Calculated properties

| Compound | Symmetry | System | experimental value | Method | Remark | Result |
|---|---|---|---|---|---|---|
| PtNi3Ge4 | Cmmm | - | - | DFT (PBEsol) | - | ρ 10.29 g/cm³; average nearest-neighbour interatomic distance 2.571 angstrom; cell parameter a 5.885 angstrom; b lattice parameter 11.84 angstrom; c 3.066 angstrom; average distance from the Ge site to its 14 nearest neighbors 2.763 angstrom |
| TiF | Fm-3m | at a pressure of 10 GPa | - | DFT (PBEsol) | doubtful: it includes the strain energy of another functional's geometry | ΔH relative to P42/mmc 432.4 meV/atom |
| ordered GaTe0.25Se0.5S0.25 | P3m1 | biaxial ε_∥ = +1.5%, (0001) plane | - | HSE06 hybrid DFT | - | calculated minimum direct band gap 1.082 eV |
| beta-quartz GeO2 | - | - | GeO2 (tetragonal, P42/mnm): density 6.24 g/cm³ | r2SCAN meta-GGA | - | ρ 3.546 g/cm³; average nearest-neighbour interatomic distance 1.728 angstrom; cell parameter a 5.369 angstrom; c 5.889 angstrom; average distance from the Ge site to its 4 nearest neighbors 1.728 angstrom |